Task: estimate the mBJ result for RbK2Ag3C6 in C2/m, no. 12.
Answer: calculated band gap 3.22 eV

Q: What does HSEsol give for the (10-10) surface of Sc3PtGa5 in P-62m (22.9 Å film)?
A: The calculated band gap is 0.00 eV.

Task: estimate the HSE03+SOC result for BaCa<sub>2</sub>Au<sub>2</sub> in Cmc2<sub>1</sub>.
Answer: calculated band gap 0.00 eV

Q: What does hybrid DFT (HSE06) give for a (001)-oriented slab of Ba<sub>3</sub>Sr (~14 Å thick ({110} of the parent cubic lattice))?
A: The calculated band gap is 0.00 eV.

Task: estimate the HISS result for a (10-10)-oriented CoAl<sub>6</sub>Ge<sub>2</sub> surface in P-62m (17.2 Å thin film).
Answer: calculated band gap 0.00 eV

Task: estimate the HISS result for a (11-20)-oriented In<sub>5</sub>As<sub>2</sub>Sb<sub>3</sub> surface in R-3m (8.2 Å thin film).
Answer: calculated band gap 0.00 eV
In experiments on bulk InAs0.4Sb0.6 (alloy, F-43m), the optical gap is 0.1 eV (298 K, approximate composition of gap minimum; may be raised by Moss-Burstein shift, optical absorption).

Q: What does MS-B86bl give for a (100)-oriented slab of BaAgSb (with a thickness of about 7 Å, orientation given in the ordered crystal's own axes)?
A: The calculated band gap is 0.00 eV.

Q: What does hybrid DFT (HSE06) give for a (10-10)-oriented WCoGe surface in P-62m (15.6 Å thin film)?
A: The calculated band gap is 0.00 eV.